DFT results

compound & symmetry & method & result \\
\hline
orthorhombic Mg$_{2}$VO$_{2}$(BO$_{3}$) & Pbam & r²SCAN+U & elastic constant C$_{11}$ 345 GPa; elastic constant C$_{12}$ 110 GPa; elastic constant C$_{13}$ 79.9 GPa; elastic constant C$_{22}$ 376 GPa; elastic constant C$_{23}$ 66.2 GPa; elastic constant C$_{33}$ 313 GPa \\
orthorhombic BaMgGaAl$_{2}$ & Imm2 & r2SCAN & elastic constant C$_{44}$ 49.4 GPa; elastic constant C$_{55}$ 51.3 GPa; elastic constant C$_{66}$ 38.6 GPa \\
monoclinic Ta$_{3}$Te$_{4}$S$_{2}$ & C2/m & r²SCAN+rVV10 & elastic constant C$_{44}$ 36.7 GPa; elastic constant C$_{55}$ 22.3 GPa; elastic constant C$_{66}$ 25.7 GPa; elastic constant C$_{15}$ 5.8 GPa; elastic constant C$_{25}$ 6.0 GPa; elastic constant C$_{35}$ 30.4 GPa \\
tetragonal ScPtAg$_{2}$ & I4/mmm & r2SCAN & elastic constant C$_{11}$ 181 GPa; elastic constant C$_{12}$ 134 GPa; elastic constant C$_{13}$ 95.5 GPa; elastic constant C$_{33}$ 173 GPa; elastic constant C$_{44}$ 60.4 GPa; elastic constant C$_{66}$ 38.9 GPa \\
monoclinic SrAgScSe$_{3}$ & P2$_{1}$/m & r2SCAN & elastic constant C$_{46}$ 0.8 GPa \\
La2NiZnGe4 & Amm2 & r2SCAN & elastic constant C$_{44}$ 59.3 GPa; elastic constant C$_{55}$ 58.9 GPa; elastic constant C$_{66}$ 50.4 GPa \\
orthorhombic Y$_{2}$Co$_{2}$Sn & Cmmm & r2SCAN & elastic constant C$_{11}$ 124 GPa; elastic constant C$_{12}$ 54.4 GPa; elastic constant C$_{13}$ 70.1 GPa; elastic constant C$_{22}$ 136 GPa; elastic constant C$_{23}$ 51.5 GPa; elastic constant C$_{33}$ 119 GPa \\
Sr2RhRuO6 & R-3 & r2SCAN & elastic constant C$_{15}$ 4.2 GPa \\
monoclinic Ti$_{6}$CP$_{2}$ & C2/m & r2SCAN & elastic constant C$_{46}$ -16.9 GPa \\
monoclinic AlSi$_{2}$Te$_{6}$ & C2/c & r²SCAN+rVV10 & elastic constant C$_{11}$ 32.9 GPa; elastic constant C$_{12}$ 5.0 GPa; elastic constant C$_{13}$ 15.8 GPa; elastic constant C$_{22}$ 22.3 GPa; elastic constant C$_{23}$ 5.1 GPa; elastic constant C$_{33}$ 58.0 GPa \\
VFeB3 & Cmcm & r2SCAN & elastic constant C$_{44}$ 244 GPa; elastic constant C$_{55}$ 239 GPa; elastic constant C$_{66}$ 218 GPa \\
hexagonal SrLaPd$_{4}$Sn$_{2}$ & P$\bar{6}$m2 & r2SCAN & elastic constant C$_{11}$ 141 GPa; elastic constant C$_{12}$ 66.1 GPa; elastic constant C$_{13}$ 37.5 GPa; elastic constant C$_{33}$ 69.7 GPa; elastic constant C$_{44}$ 22.0 GPa \\
orthorhombic Sc$_{4}$CuC$_{2}$ & Cmcm & r2SCAN & elastic constant C$_{44}$ 33.8 GPa; elastic constant C$_{55}$ 56.7 GPa; elastic constant C$_{66}$ 66.8 GPa \\
orthorhombic Ag(NH$_{3}$)CN & Pbcm & r²SCAN+rVV10 & elastic constant C$_{44}$ 4.5 GPa; elastic constant C$_{55}$ 11.7 GPa; elastic constant C$_{66}$ 4.2 GPa \\
monoclinic Ba$_{3}$P$_{2}$Se$_{8}$ & P2$_{1}$/c & r²SCAN+rVV10 & elastic constant C$_{11}$ 56.2 GPa; elastic constant C$_{12}$ 17.0 GPa; elastic constant C$_{13}$ 20.3 GPa; elastic constant C$_{22}$ 64.1 GPa; elastic constant C$_{23}$ 22.1 GPa; elastic constant C$_{33}$ 61.6 GPa \\
NiSeS & P213 & r2SCAN & elastic constant C$_{11}$ 168 GPa; elastic constant C$_{12}$ 42.3 GPa; elastic constant C$_{44}$ 60.8 GPa \\